Computed values

Crystal	Symmetry	System	Functional	Remark	Result
the gas-phase dissociative electron attachment e⁻ + ScEt3 → ScEt2⁻ + C2H5	-	-	ωB97M-V//ωB97X-D3(BJ)	not checked against measurements	thermochemical threshold energy at 0 K 2.16 eV
diamond cubic elemental silicon	-	substitutional tellurium impurity complexed with a substitutional selenium impurity, global-minimum configuration found for each charge state	DD-r2SCAN	-	transition level above valence band (+2/+1) 0.67 eV; pressure coefficient of the transition level's height above the valence band (+2/+1) -6 meV/GPa; pressure coefficient of the transition level's depth below the conduction band (+2/+1) -11 meV/GPa
gaseous Sn(iPr)(NMe2)3	-	name: tris(dimethylamido)(isopropyl)tin	binary-encounter-Bethe (BEB) theory on Hartree-Fock orbitals with an ωB97M-V threshold	this method missed its lab check	peak total electron-impact ionization cross section 35.5 Å²
the gas-phase ligand exchange Sb(N(CH3)2)3 + SiH2Cl2 → Sb(N(CH3)2)2Cl + SiH2ClN(CH3)2	-	-	transition-state theory with Eckart tunneling on ωB97M-V//ωB97X-D3(BJ)	not checked against measurements; part of the path wasn't followed, so the barrier may be higher; a lower saddle may exist; overstated, as the saddle lies below the reactants	log10 of the rate constant in cm³ molecule⁻¹ s⁻¹ (100 °C, high-pressure limit) -18.2; log10 of the rate constant in cm³ molecule⁻¹ s⁻¹ (200 °C, high-pressure limit) -17.8; log10 of the rate constant in cm³ molecule⁻¹ s⁻¹ (300 °C, high-pressure limit) -17.5; log10 of the rate constant in cm³ molecule⁻¹ s⁻¹ (400 °C, high-pressure limit) -17.3
Ga-Zn-O in the amorphous phase (Ga:Zn at. ratio 1:1)	-	Ga atom (bonded to 5 O at 1.85 to 2.05 Å), undefected host, quenched structure no. 8	HSE06 on r2SCAN geometries	such values missed their lab check; a learned potential made the glass	quadrupole coupling C_Q of ⁷¹Ga 9.8 MHz
single Mo impurity atom in glassy SiOₓ with x = 1.75	-	mean of per-cell minimum-energy sites	HSE06 on r2SCAN geometries	not checked against measurements; the glass is a bond-switching model	transition level above valence band (+2/+1) 1.37 eV; transition level above valence band (+1/0) 2.73 eV
hafnium(IV) oxide	Pca2₁, No. 29	polar orthorhombic phase (b < c < a), resolved shear on (001) in [010], other stresses zero	RPBE	not checked against measurements	engineering shear strain at the peak stress 10.1 %
yttrium	P6₃/mmc, No. 194	(011̄2) surface plane, slab thickness 17.0 Å, relaxed 1×1 surface cell, interlayer spacing at the cut 1.42 Å, Y at a depth of 2.12 Å from the outermost atom	DFT (r2SCAN)	a lower, probably false magnetic state was set aside	outward displacement from the bulk site -0.17 Å; lateral displacement from the bulk site 0.03 Å; shortest Y-Y distance 3.476 Å
alpha-molybdenum(IV) telluride	-	interstitial tantalum atom	r2SCAN+rVV10	this charge state isn't settled	distance from the Ta atom to its nearest neighbour, Mo (charge +1) 2.63 Å
amorphous InGaZnO4 of low density (4.75 g/cm³)	-	Ga atom (bonded to 4 O; 3.22 Å from the defect) at an O vacancy holding two H (charge 0; as two H on metals; the missing O was bonded to 2 In, 1 Ga and 1 Zn; nearest metals In at 2.0 Å, Ga at 2.3 Å, Zn at 2.6 Å, In at 2.6 Å and Zn at 3.5 Å)	DFT (r2SCAN)	such values missed their lab check; a learned potential made the glass; includes a lasting rearrangement of the glass	quadrupole coupling C_Q of ⁷¹Ga 19.8 MHz; field-gradient asymmetry η 0.62
monoclinic zirconium(IV) oxide	-	tantalum-on-zirconium substitution, charge 0, spin 1/2, about C1 symmetry, nucleus: Zr with 7 O at 2.06 to 2.27 Å, 3.47 Å from the atom with the most spin	DD-PBE0 on HSE06 geometries	hardly checked against measurements for such a metal; the isotropic part is numerically unsure by about 3 MHz; the isotropic part lacks core polarization	isotropic ⁹¹Zr hyperfine coupling a -3.45 MHz
Ti-doped polar orthorhombic HfO₂ (Pca2₁) with Ti on 6.25% of cation sites	-	(111) layer under equibiaxial strain of -2%, one Hf₃₀Ti₂O₆₄ special quasi-random cell, domain-wall-free switching with interchange of spacer and polar sublayers	r2SCAN+rVV10	-	volume per cation site (at the transition state) 33.39 Å³; calculated band gap (at the transition state) 3.68 eV
Ga-on-Si substitution near the Si₃N₄/polar GaN interfaces	-	5.6 Å deep in a-Si₃N₄ on Ga-face GaN (0001), interface 1, 4 N neighbours	hybrid DFT (HSE06)	one site in one model; includes a wider rearrangement of the stack; involves a charge at which the stack's own anions bond to each other; its depth differs with its charge; this method missed its lab check; includes rebonding	mass-weighted displacement ΔQ between the charge states (+1/-1) 24.1 amu^½ Å
near-interface Hf_In in an a-HfO₂/a-In₃GaZn₂O₈ stack	-	5-coordinated site (all O) in amorphous In₃GaZn₂O₈, 3.1 Å away from interface 1	HISS	one site in one model; shallow levels aren't counted	stable charge across the gap of amorphous In3GaZn2O8 1 e
SiH₃SiH₂ adsorbed at Ni/Si-terminated NiSi(111) with 1.3 nm⁻² of pre-adsorbed iPr-amd	-	1.54 nm² cell, iPr-amd: N,N'-diisopropylacetamidinate	r2SCAN+rVV10//rev-vdW-DF2	the same calculation in rev-vdW-DF2 missed its lab check on clean surfaces; the clean surface's cell may differ in width	change in adsorption energy from the clean surface (positive if weaker) -0.19 eV
fluorinated bixbyite In₂O₃(111) with 3.4 F/nm²	-	ligand transfer F* + SnCl4 → Cl* + SnFCl3, which hands Cl to a top In atom (originally bonded to 3 O and 3 F), simulation cell with a 1.78 nm² cross-section parallel to the surface	transition-state theory on RPBE//r2SCAN+rVV10	r2SCAN+rVV10 missed its lab check on barriers; a higher saddle may lie on the way; the barrier may be largely the molecule's release from another site	log10 of the rate of crossing the barrier in s⁻¹ (from the gas at 1 Torr, per free site, 250 °C) -12.2; log10 of the rate of crossing the barrier in s⁻¹ (from the gas at 1 Torr, per free site, 350 °C) -10.2